Calculated properties

trechmannite (AgAsS2), temperature: 300; HSE06 hybrid DFT; lattice thermal cond. κ_latt ∥ c (T = 300 K, HSE06, Boltzmann eq.) 0.45 W/m-K
IrPS [Pmn21], temperature: 300; HSE06 hybrid DFT; lattice thermal cond. κ_latt ∥ c (T = 300 K, HSE06, Boltzmann eq.) 69.54 W/m-K